| crystal | symmetry | theory | thermal expansion coefficient along the c axis at 300 K from a machine-learned potential [10⁻⁶/K] | experiment |
|---|---|---|---|---|
| iron(III) molybdate (Fe2Mo3O12) | Pbcn | a learned potential, quasi-harmonic to first order, on a structure that the potential relaxed and DFT didn't | -5.8 | linear thermal expansion coefficient = -14.82 10⁻⁶/K (orthorhombic, above the phase transition, bulk dilatometric value, thermodilatometry) |